compound  symmetry  case  method  smallest-magnitude principal value of the ¹³C hyperfine tensor [MHz]  intermediate-magnitude principal value of the ¹³C hyperfine tensor [MHz]  largest-magnitude principal value of the ¹³C hyperfine tensor [MHz]  core spin-polarisation contribution to the ¹³C Fermi contact term [MHz]
C  Fd-3m  B on C's site next to Si on C's site, charge 0, spin 1/2, about C3v symmetry, nucleus: C with 3 C at 1.53 to 1.55 Å and 1 B at 1.54 Å, 1.54 Å from the atom with the most spin, mean of 3 alike  hybrid DFT (HSE06)  -3.95  -4.86  11.8  -4.54
α-Al2O3  R-3c  C on Al's site next to F on O's site, charge +3, spin 1/2, about C1 symmetry, nucleus: C with 3 O at 1.29 to 1.30 Å, part of the defect, 2.85 Å from the atom with the most spin  hybrid DFT (HSE06)  -0.86  -0.91  1.55  -0.10
4H-SiC  P63mc  Mo on Si's site, 4H polytype, charge +1, spin 1/2, on the quasi-cubic site of Si, about Cs symmetry, nucleus: C with 3 Si at 1.88 to 1.92 Å and 1 Mo at 1.97 Å, 1.97 Å from the atom with the most spin  hybrid DFT (HSE06)  -10.7  -13.8  -16.1  1.94
monoclinic HfO2  P21/c  C on O's site next to In on Hf's site, charge 0, spin 1/2, on the O site with 3 Hf at a mean 2.08 Å, about C1 symmetry, nucleus: C with 1 O at 1.45 Å, 1 In at 2.10 Å and 1 Hf at 2.24 Å, part of the defect and with the most spin  hybrid DFT (HSE06)  28.5  37.2  236  -78.6
h-BN  -  (Mg$_{B}$–C$_{N}$) defect complex, at the measured lattice, charge +1, spin 1/2, about Cs symmetry, nucleus: C with 2 B at 1.49 Å and 1 Mg at 2.10 Å, part of the defect, 2.69 Å from the atom with the most spin  hybrid DFT (HSE06)  34.9  -43.5  89.5  6.85